Compound	Space group	Method	Rigidity modulus [GPa]	Tensile modulus [GPa]
hexagonal dilithium peroxide	P6₃/mmc	r2SCAN meta-GGA	58	140
NdTaO4	P2/c	r2SCAN meta-GGA	72	187
Bi₃InSe₆	R3m	r²SCAN+rVV10	16	41
DyCu₆O₈Cl	Fm-3m	r2SCAN meta-GGA	55	148
CuBeGaSe3	Cm	r²SCAN+rVV10	38	98
CuAl5S8	P-42m	r2SCAN meta-GGA	31	79
Na₂MgSnS₄	I-4	r2SCAN meta-GGA	9	25
pyrite-type rhodium ditelluride	-	r2SCAN meta-GGA	56	141